First-principles data

Calculations on ScY in R-3m with PBE yield an energy of formation of 0.1 eV per atom.
Calculations on W2MoO9 in Cmmm (+1.5% uniaxial strain along [010]) with PBE yield a volume of 16 Å³ per atom.
Calculations on GeSi$_2$N$_4$ in R3m (under 4 GPa) with TPSS yield a theoretical band gap of 2.7 eV.
Calculations on scandium gallium oxide (ScGaO$_3$) in R$\bar{3}$ with PBEsol yield a volume of 11 Å³ per atom.